Simulation summary

[LAK] NaC (disodium acetylide) (space group Fm-3m) (remark: doubtful: it includes the strain energy of another functional's geometry): total-energy difference E − E_I41/acd = 2521 meV atom⁻¹